Computed values

According to r2SCAN+rVV10, polar orthorhombic (Pca21) ZrO2 with N on 3.12% of the anion sites and compensating vacancies on 1.56% of the O sites ((001) film at +2% biaxial strain, Zr32O61N2 cell, single domain, axis 1 the long one and 3 along the polarization as counted from fluorite) (remark: not checked against measurements) has a piezoelectric constant d33,f of a clamped film (along its normal) of -5.29 pm/V. According to DFT-LDA, wurtzite-type GaN with scandium substituted on 33.3% of the cation sites (single-domain (0001) epitaxial film, -2% biaxial strain, alloy modeled by one Ga32Sc16N48 SQS) (remark: the same calculation in r2SCAN+rVV10 missed its lab check) has a piezoelectric constant d33,f of a clamped film (along its normal) of 3.98 pm/V. At the DFT (PBEsol) level, polar orthorhombic (Pca21) Hf0.5Zr0.5O2 with Ca on 3.12% of the cation sites and compensating vacancies on 1.56% of the O sites ((111) film at -1% biaxial strain, one quasi-random Zr16Hf15CaO63 cell, single domain, axis 1 the long one and 3 along the polarization as counted from fluorite) (remark: not checked against measurements) shows a piezoelectric constant d33,f of a clamped film (along its normal) of -2.77 pm/V. At the DFT (PBEsol) level, Pca2₁ HfO2 with 6.25% Gd on cation sites, compensated by vacancies on 1.56% of O sites (biaxially strained (-3%) (111) film, one Hf30Gd2O63 special quasi-random supercell, monodomain state, direction 1 the long axis and direction 3 the polar axis, with P measured from fluorite) (remark: not checked against measurements) shows a piezoelectric constant d33,f of a clamped film (along its normal) of -4.37 pm/V.